{"compound": "wurtzite zinc(II) oxide", "space_group": "P6₃mc, No. 186", "system": "Li-N pair (LiZn–NO), charge -1, spin 1/2, about C3v symmetry, nucleus: Zn with 1 N at 1.93 Å and 3 O at 1.98 to 2.02 Å, 1.93 Å from the atom with the most spin, mean of 3 alike", "method": "r²SCAN on HSE06 geometries", "remark": "the isotropic part lacks core polarization", "isotropic hyperfine coupling constant of ⁶⁷Zn [MHz]": -28.6, "b(⁶⁷Zn) (hyperfine convention A∥ = a + 2b) [MHz]": -2.77}